Simulation summary

Mg3P2Pd4Pt3 (Cmmm, #65) was studied in r²SCAN, where its formation enthalpy equals -0.66 eV atom⁻¹.
Ga2InMg3 (P4/mmm, #123) was studied in r²SCAN, where its formation enthalpy equals -0.13 eV atom⁻¹.
Ga4Mg5Pd (P4/mmm, #123) was studied in r²SCAN, where its formation enthalpy equals -0.25 eV atom⁻¹.
EuHfGe2O7 (C2) was studied in r²SCAN, where its formation enthalpy equals -2.66 eV atom⁻¹.
Within r²SCAN, Ba12CaAg6 (Im-3) is found to have a formation enthalpy of -0.16 eV atom⁻¹.
Within r²SCAN, Mn4Co7As6 (Im-3m) is found to have a formation enthalpy of -0.24 eV atom⁻¹.
Ca2Ga4Ir3Ru (P-4m2, #115) was studied in r²SCAN, where its formation enthalpy equals -0.56 eV atom⁻¹.
Within r²SCAN, Cl4FrLi3 (Cmcm, #63) is found to have a formation enthalpy of -2.09 eV atom⁻¹.
Within r²SCAN, Cu3La2Sn6 (I4mm, #107) is found to have a formation enthalpy of -0.43 eV atom⁻¹.
Ba2Li4P4Sr (Immm, #71) was studied in r²SCAN, where its formation enthalpy equals -1.06 eV atom⁻¹.
LiYbBO3 (P21/c) was studied in r²SCAN, where its formation enthalpy equals -2.80 eV atom⁻¹.
Within r²SCAN, CeS6Tm3 (P2_1/m, #11) is found to have a formation enthalpy of -2.43 eV atom⁻¹.
Rb2Cu3InF12 (C2/m) was studied in r²SCAN, where its formation enthalpy equals -2.33 eV atom⁻¹.
S3Se2Y6Zn (C2/m, #12) was studied in r²SCAN, where its formation enthalpy equals -1.88 eV atom⁻¹.
La3NSb3 (C2/m, #12) was studied in r2SCAN+rVV10, where its formation enthalpy equals -1.32 eV atom⁻¹.
Ce2Cs3S6Tl (C2/m, #12) was studied in r2SCAN+rVV10, where its formation enthalpy equals -1.67 eV atom⁻¹.
Li4PdSn (Cmcm) was studied in r²SCAN, where its formation enthalpy equals -0.45 eV atom⁻¹.
Within r2SCAN+rVV10, Tl5At3Br2 (C2/m) is found to have a formation enthalpy of -0.70 eV atom⁻¹.
AgAl2PtTi2 (P-6m2, #187) was studied in r²SCAN, where its formation enthalpy equals -0.58 eV atom⁻¹.
Within r2SCAN+rVV10, Ac2Ga2S (R-3m) is found to have a formation enthalpy of -1.42 eV atom⁻¹.
Within r²SCAN, Hf4AuC2Bi (P-6m2) is found to have a formation enthalpy of -0.71 eV atom⁻¹.
C6H3Br3N2 (Pca2_1, #29) was studied in r2SCAN+rVV10, where its formation enthalpy equals 0.27 eV atom⁻¹.
Within r²SCAN, AgMg2Zn2 (C2/c, #15) is found to have a formation enthalpy of -0.11 eV atom⁻¹.
Within r2SCAN+rVV10, C14H10O5 (C2/c, #15) is found to have a formation enthalpy of -0.33 eV atom⁻¹.
CrGa5Mn4Rh10 (R-3m, #166) was studied in r²SCAN, where its formation enthalpy equals -0.66 eV atom⁻¹.
Within r²SCAN, La2MgO12Ru3Sr2 (P1, #1) is found to have a formation enthalpy of -2.46 eV atom⁻¹.
GaPdPr (Pnma, #62) was studied in r²SCAN, where its formation enthalpy equals -0.87 eV atom⁻¹.
AlCa8Zn2 (Immm, #71) was studied in r²SCAN, where its formation enthalpy equals -0.06 eV atom⁻¹.
Within r²SCAN, Hf3TiRh2 (P4mm) is found to have a formation enthalpy of -0.63 eV atom⁻¹.
CaGe2Zn4 (P2/m, #10) was studied in r²SCAN, where its formation enthalpy equals -0.24 eV atom⁻¹.
Within r²SCAN, Ni6V (R-3m, #166) is found to have a formation enthalpy of -0.01 eV atom⁻¹.
Au5Sc6 (Immm, #71) was studied in r²SCAN, where its formation enthalpy equals -0.75 eV atom⁻¹.